Simulation summary

compound	space group	system	method	remark	result
intermetallic CoAl3	Pm-3m	uniaxially strained by -3% along [111]	CHGNet 0.3.0 (machine-learned potential)	-	minimum optical phonon frequency ω_min at the Γ point (imaginary modes negative) -93.63 cm^-1
B4AsPN2	P-42m	-	DFT-PBEsol	-	minimum optical phonon frequency ω_min at the Γ point (imaginary modes negative) 282.7 cm^-1
thallium copper oxide TlCu3O2	R-3m	-	SevenNet-l3i5 (machine-learned potential)	-	minimum optical phonon frequency ω_min at the Γ point (imaginary modes negative) 48.24 cm^-1
LiInBiCl	P-6m2	-	PET-MAD-S 1.6 (machine-learned potential)	-	minimum optical phonon frequency ω_min at the Γ point (imaginary modes negative) -192.8 cm^-1
ordered Ga0.5In0.5As0.5Sb0.5	R3m	uniaxially strained by +3% along [0001]	SevenNet-0 (machine-learned potential)	-	minimum optical phonon frequency ω_min at the Γ point (imaginary modes negative) 49.74 cm^-1
ordered Sn0.375Si0.625	P-43m	-	GFN1-xTB (tight binding)	-	minimum optical phonon frequency ω_min at the Γ point (imaginary modes negative) 29.82 cm^-1
ZrTiS4	P2/c	-	DFT-r2SCAN	-	minimum optical phonon frequency ω_min at the Γ point (imaginary modes negative) -27.21 cm^-1
hafnium tin oxide HfSnO4	P-4m2	-	DFT-PBEsol	-	minimum optical phonon frequency ω_min at the Γ point (imaginary modes negative) 37.41 cm^-1; one-third of the trace of the high-frequency dielectric tensor 5.251; directionally averaged long-wavelength refractive index 2.292; ne − no -0.064
Na2MgZn	P63/mmc	-	PET-MAD-S 1.6 (machine-learned potential)	-	minimum optical phonon frequency ω_min at the Γ point (imaginary modes negative) 54.72 cm^-1
ordered Ta0.5Nb0.5C	R-3m	under biaxial strain of +1.5% in the (0001) plane	DFT-PBE	-	minimum optical phonon frequency ω_min at the Γ point (imaginary modes negative) 92.86 cm^-1
Sn2SSe	Pmm2	-1.5% uniaxial strain along [010]	PET-OMat-S (machine-learned potential)	-	minimum optical phonon frequency ω_min at the Γ point (imaginary modes negative) -62.44 cm^-1
L12 Cu3Ag	Pm-3m	-2% biaxial strain in the (001) plane	PET-OMat-S (machine-learned potential)	-	minimum optical phonon frequency ω_min at the Γ point (imaginary modes negative) 112.3 cm^-1
calcium aluminum zirconium selenide CaAl2ZrSe6	I-42m	-	SevenNet-0 (machine-learned potential)	-	minimum optical phonon frequency ω_min at the Γ point (imaginary modes negative) -124.5 cm^-1
PbSi5N8	R-3m	-	DFT-PBE	-	minimum optical phonon frequency ω_min at the Γ point (imaginary modes negative) 120.7 cm^-1
calcium titanium niobium oxide Ca2TiNbO6	P4/mmm	-	SevenNet-l3i5 (machine-learned potential)	-	minimum optical phonon frequency ω_min at the Γ point (imaginary modes negative) -92.90 cm^-1
hcp Cu	-	-	DFT-PBE	-	minimum optical phonon frequency ω_min at the Γ point (imaginary modes negative) 113.3 cm^-1
ordered In0.5Sc0.5N	P-4m2	-	DFT-PBEsol	-	minimum optical phonon frequency ω_min at the Γ point (imaginary modes negative) 159.6 cm^-1; one-third of the trace of the high-frequency dielectric tensor 6.869
GeC	P3m1	under biaxial strain of -3% in the (0001) plane	DFT-PBEsol	-	minimum optical phonon frequency ω_min at the Γ point (imaginary modes negative) 101.6 cm^-1
CuAu-ordered In0.5Ga0.5Sb	-	[110], [001] shear strain component = +3.6%	DFT-PBEsol	-	minimum optical phonon frequency ω_min at the Γ point (imaginary modes negative) 41.32 cm^-1
ordered YSc0.5In0.5N2	P4mm	-	DFT-PBEsol	doubtful	minimum optical phonon frequency ω_min at the Γ point (imaginary modes negative) 31.45 cm^-1
HfSeO	-	sheet, biaxially strained in plane by +0.5%	DFT-PBEsol	-	minimum optical phonon frequency ω_min at the Γ point (imaginary modes negative) 128.9 cm^-1
intermetallic Ag3Pd3Sn2	Pmm2	-	PET-OMat-S (machine-learned potential)	-	minimum optical phonon frequency ω_min at the Γ point (imaginary modes negative) 68.84 cm^-1
hexagonal K3Sb	-	-	optB88-vdW	-	minimum optical phonon frequency ω_min at the Γ point (imaginary modes negative) 37.44 cm^-1
magnesium cadmium zinc oxide MgCd3Zn2O6	P3m1	-	DFT-PBE	-	minimum optical phonon frequency ω_min at the Γ point (imaginary modes negative) 31.52 cm^-1